Computed values

- UPdGe in P-62m: optB88-vdW+SOC net magnetic moment 0.72 μB/atom